With r2SCAN meta-GGA, we obtain for orthorhombic ErSi (erbium monosilicide) in Pnma (remark: 4f levels left out) a calculated VBM–CBM gap of 0.0 eV.